First-principles data

HSE06@PBE predicts that Mg2SnZn3S3Se3 (P31m) has a calculated smallest direct gap of 1.680 eV.

In experiments on bulk PbTe (rocksalt, Fm-3m), the smallest direct gap is 0.32 eV (300 K). HSE06 hybrid DFT gives a B1 lead(II) telluride(001) slab (film 12.9 angstroms in thickness) (remark: doubtful: the k-points may have missed a band edge, or a crossing of bands) a calculated smallest direct gap of 1.636 eV.

r2SCAN+rVV10 gives RbPb2AsBr2 (P-6m2) a calculated smallest direct gap of 0.425 eV.

DFT (PBEsol) predicts that NaAgO$_{2}$ (C2/m) has a calculated smallest direct gap of 1.045 eV.